Computed values

## amorphous InGaZnO₄, O atom (neighbours Ga at 1.98 Å (which has 5 O), In at 2.08 Å (4 O), In at 2.16 Å (6 O), In at 2.32 Å (7 O); 4.0 Å from the defect) at an O vacancy (charge +2; the missing O was bonded to 1 In, 2 Ga and 1 Zn; nearest metals Ga at 2.2 Å, Ga at 2.2 Å, In at 2.3 Å, Zn at 2.7 Å and In at 3.3 Å)
LAK on r2SCAN geometries results
remark: such values missed their lab check; a learned potential made the glass; the sign means little, as η is near 1
¹⁷O QCC (C_Q): 1.70 MHz
ηQ: 0.93

## a-In–Ga–Zn–O with cation ratio In:Ga:Zn = 1:2:1, O atom (bonded to 1 In, 1 Ga and 1 Zn at 1.82 to 2.10 Å), defect-free, melt-quenched sample 3
r2SCAN with semicore states results
remark: such values missed their lab check; a learned potential made the glass
¹⁷O QCC (C_Q): 4.58 MHz

## amorphous Ga2O3, O atom (bonded to 3 Ga; 2.72 Å from the defect) at interstitial H (charge +1; as a hydroxyl; nearest metals Ga at 2.4 Å, Ga at 2.6 Å, Ga at 2.6 Å, Ga at 3.1 Å and Ga at 3.4 Å)
HSE06 on r2SCAN geometries results
remark: such values missed their lab check; a learned potential made the glass; includes a lasting rearrangement of the glass
¹⁷O QCC (C_Q): 5.97 MHz

## a-In–Ga–Zn–O with cation ratio In:Ga:Zn = 1:3:2, O atom (bonded to 2 In and 1 Zn; 3.06 Å from the defect) at an O vacancy (charge 0; the missing O was bonded to 1 In, 1 Ga and 2 Zn; nearest metals Ga at 1.4 Å, Zn at 1.4 Å, In at 2.5 Å, Zn at 2.7 Å and Zn at 3.4 Å)
HSE06 on r2SCAN geometries results
remark: such values missed their lab check; a learned potential made the glass; the sign means little, as η is near 1
¹⁷O QCC (C_Q): -5.07 MHz

## amorphous ternary oxide containing indium and gallium in a mole ratio of 3 to 1, O atom (bonded to 4 In; 3.01 Å from the defect) at an O vacancy (charge +2; the missing O was bonded to 3 In; nearest metals In at 2.2 Å, In at 2.3 Å, In at 2.3 Å, In at 3.6 Å and In at 3.6 Å)
HSE06 on r2SCAN geometries results
remark: such values missed their lab check; a learned potential made the glass
¹⁷O QCC (C_Q): 3.28 MHz

## a-In–Ga–Zn–O with cation ratio In:Ga:Zn = 5:1:3, O atom (bonded to 4 In at 2.16 to 2.30 Å), defect-free, melt-quenched sample 2
HSE06 on r2SCAN geometries results
remark: such values missed their lab check; a learned potential made the glass; the sign means little, as η is near 1
¹⁷O QCC (C_Q): -1.68 MHz

## a-In–Ga–Zn–O with cation ratio In:Ga:Zn = 1:1:4, O atom (bonded to 1 In, 1 Ga and 2 Zn; 3.00 Å from the defect) at an O vacancy holding two H (charge +2; as one H on metal and a hydroxyl; the missing O was bonded to 1 Ga and 2 Zn; nearest metals Ga at 1.8 Å, Zn at 1.9 Å, Zn at 2.9 Å, Ga at 3.3 Å and Zn at 3.4 Å)
HSE06 on r2SCAN geometries results
remark: such values missed their lab check; a learned potential made the glass
¹⁷O QCC (C_Q): 4.03 MHz

## a-In–Ga–Zn–O with cation ratio In:Ga:Zn = 5:1:6, O atom (bonded to 1 In, 2 Ga and 1 Zn at 1.90 to 2.19 Å), defect-free, melt-quenched sample 1
DFT (r2SCAN) results
remark: such values missed their lab check; a learned potential made the glass
¹⁷O QCC (C_Q): 2.67 MHz
ηQ: 0.67

## amorphous In-Ga-Zn oxide (In:Ga:Zn = 4:2:3), O atom (bonded to 1 In and 1 Ga; to 1 In, 1 Ga and 1 Zn without the defect; 2.29 Å from the defect) at an O vacancy (charge +2; the missing O was bonded to 2 In, 1 Ga and 1 Zn; nearest metals In at 2.0 Å, Zn at 2.3 Å, Ga at 2.3 Å, In at 2.7 Å and In at 3.4 Å)
HSE06 on r2SCAN geometries results
remark: such values missed their lab check; a learned potential made the glass; the structure isn't a minimum in HSE06
¹⁷O QCC (C_Q): 6.14 MHz

## amorphous In-Ga-Zn oxide (In:Ga:Zn = 1:3:6), O atom (bonded to 1 In and 2 Ga; to 1 In, 2 Ga and 1 Zn without the defect; 3.49 Å from the defect) at an O vacancy (charge +2; the missing O was bonded to 1 Ga and 3 Zn; nearest metals Ga at 2.1 Å, Zn at 2.4 Å, Zn at 2.4 Å, Zn at 2.6 Å and Zn at 2.9 Å)
DFT (r2SCAN) results
remark: such values missed their lab check; a learned potential made the glass; includes a lasting rearrangement of the glass
¹⁷O QCC (C_Q): 5.13 MHz
ηQ: 0.27

## amorphous In-Ga-Zn oxide (In:Ga:Zn = 3:2:1), O atom (bonded to 1 In, 2 Ga and 1 Zn; 3.70 Å from the defect) at an O vacancy holding one H (charge -1; as H on metal; the missing O was bonded to 2 In and 1 Zn; nearest metals In at 2.0 Å, Zn at 2.3 Å, In at 2.5 Å, Ga at 2.8 Å and Ga at 3.4 Å)
HSE06 on r2SCAN geometries results
remark: such values missed their lab check; a learned potential made the glass; it may ionize in a larger cell; metals trap two of the electrons, and in HSE06 such forms are almost never as stable as charge +1
¹⁷O QCC (C_Q): 3.48 MHz

## amorphous ternary oxide containing indium and gallium in a mole ratio of 2 to 1, O atom (bonded to 2 In and 2 Ga; 3.70 Å from the defect) at interstitial H (charge -1; as H on metal; nearest metals In at 1.8 Å, In at 2.2 Å, Ga at 2.3 Å, In at 2.6 Å and Ga at 3.5 Å)
HSE06 on r2SCAN geometries results
remark: such values missed their lab check; a learned potential made the glass; usually not the lowest form at this charge
¹⁷O QCC (C_Q): 2.90 MHz